{"compound": "Ta₃PbS₆", "space_group": "#193", "method": "rev-vdW-DF2", "density of states within about 0.4 eV of the Fermi level [states/eV per atom]": 0.317}
{"compound": "TaCrGaC", "space_group": "#187", "system": "neutral point defect Hᵢ, 32-atom cell", "method": "r2SCAN meta-GGA", "largest shift of a host atom [Å]": 0.099}
{"compound": "Fe2PtPdNi2", "space_group": "P4/mmm", "system": "(101) surface, 5.1 Å film", "method": "DFT (PBEsol)", "density of states within about 0.2 eV of the Fermi level [states/eV per atom]": 1.176, "spin polarisation near the Fermi level [%]": -59.22, "largest spin moment on one atom [μB]": 2.936}
{"compound": "Sc₈CS₄", "space_group": "#166", "system": "neutral point defect Arᵢ, 26-atom cell", "method": "BEEF-vdW", "density of states within about 0.4 eV of the Fermi level [states/eV per atom]": 0.573}
{"compound": "trititanium aluminide (Ti₃Al)", "space_group": "#194", "system": "point defect Sr_Ti, 1 in 18", "method": "DFT (PBEsol)", "lattice constant a [Å]": 5.756, "lattice constant c [Å]": 4.676, "mean distance from the doped site to its 12 nearest neighbours [Å]": 2.981, "change in volume per atom [%]": 4.035}
{"compound": "ordered Ga₀.₆Al₀.₄As", "space_group": "#119", "system": "(1 0 0)-oriented surface, 8.0 Å film", "experiment": "Ga0.6Al0.4As (alloy, F-43m): band gap 1.92 eV (film, 296 K, band-edge photoluminescence peak energy, composition by AES)", "method": "HSE03", "calculated band gap [eV]": 1.56}
{"compound": "LaAlGeO5", "space_group": "C2/c", "method": "r2SCAN meta-GGA", "hole mass (harmonic mean over directions) [m_e]": 2.703}
{"compound": "Zr₃NbCu₂", "space_group": "#123", "system": "(1 1 0)-oriented surface, 9.3 Å film", "method": "r2SCAN meta-GGA", "calculated band gap [eV]": 0.00}
{"compound": "Ge₈SSe₆Te", "space_group": "#1", "method": "DFT (PBEsol)", "lattice constant a [Å]": 3.936, "lattice constant b [Å]": 7.007, "lattice constant c [Å]": 13.58}
{"compound": "In₂Ga₆AsP₃Sb₄", "space_group": "#42", "method": "DFT (PBEsol)", "formation energy [eV per atom]": -0.17}
{"compound": "Pd3Cu", "space_group": "P63/mmc", "system": "(0001) surface, 8.9 Å film", "method": "r2SCAN meta-GGA", "mean distance to the nearest neighbour [Å]": 2.676, "distance between the film's outermost nuclei [Å]": 6.705, "shortest distance between two atoms [Å]": 2.666}
{"compound": "Zr₆ZnSb₂", "space_group": "#157", "method": "DFT (PBEsol)", "density of states within about 0.4 eV of the Fermi level [states/eV per atom]": 0.775}
{"compound": "ordered Sn₀.₆Ge₀.₄", "space_group": "#8", "system": "neutral point defect V_Sn (site 1 of 6), 30-atom cell", "method": "vdW-DF-cx", "density of states within about 0.4 eV of the Fermi level [states/eV per atom]": 0.272}
{"compound": "Ca2Pd9Bi", "space_group": "P4/mmm", "system": "neutral Pd vacancy (site 3 of 4), 24-atom cell", "method": "r2SCAN+SOC", "density of states within about 0.4 eV of the Fermi level [states/eV per atom]": 0.520}
{"compound": "KNaTaNbO₆", "space_group": "#47", "method": "DFT (PBEsol)", "remark": "doubtful: the cell and its end members may not have kept one structure", "energy of mixing from KNaNb2O6 and KNaTa2O6 in the P4/mmm structure [meV/atom]": 0.312}
{"compound": "Rb₂In₂As₂O", "space_group": "#12", "system": "point defect N_O, 1 in 4", "method": "DFT (PBEsol)", "remark": "doubtful", "net spin moment of the cell [μB]": 0.212, "largest spin moment on one atom [μB]": 0.082}
{"compound": "SnSb₃", "space_group": "#25", "system": "neutral point defect V_Sn, 32-atom cell", "method": "DFT (PBEsol)", "remark": "doubtful: it relaxed to a cell whose proportions differ from the given one's by over 8%", "density of states within about 0.4 eV of the Fermi level [states/eV per atom]": 0.492}
{"compound": "Sc3ZnAl2", "space_group": "P4/mmm", "system": "(101) surface, 12.5 Å film", "method": "HISS", "remark": "doubtful: it includes the strain energy of another functional's geometry", "surface energy [J/m²]": 1.64}
{"compound": "YCu₂As₂", "space_group": "#164", "system": "neutral point defect V_As, 30-atom cell, from the pure elements", "method": "MACE-MPA-0 (machine-learned potential)", "formation energy [eV]": 1.96}
{"compound": "Ca2Ni3ZnSi4", "space_group": "C222", "system": "Pt substituting for Ni (4-fold site), 1 in 9", "method": "MACE-MPA-0 (machine-learned potential)", "substitution energy [eV]": -0.99}
{"compound": "RuSn₄", "space_group": "#68", "system": "(1 1 0)-oriented surface, 10.9 Å film", "method": "HSE06 hybrid DFT", "remark": "doubtful: it includes the strain energy of another functional's geometry", "surface energy [J/m²]": 0.81}
{"compound": "Sr₂ZnSeO₆", "space_group": "#225", "method": "BEEF-vdW", "shear modulus (Hill average) [GPa]": 66.81, "Young's modulus (Hill average) [GPa]": 169.2, "elastic constant C11 [GPa]": 185.3, "elastic constant C12 [GPa]": 88.52, "elastic constant C44 [GPa]": 82.94, "highest zone-centre vibration of the computed cell [cm⁻¹]": 666.1}
{"compound": "rhombohedral Fe-Cl boracite", "system": "neutral point defect V_B (site 2 of 3), 48-atom cell", "method": "r2SCAN+rVV10", "net spin moment of the cell [μB]": 27, "largest spin moment on one atom [μB]": 3.697}
{"compound": "K₂AuBi", "space_group": "#63", "system": "point defect Si_Bi, 1 in 8", "method": "r2SCAN+D3(BJ)-ATM", "net spin moment of the cell [μB]": 1, "largest spin moment on one atom [μB]": 0.216}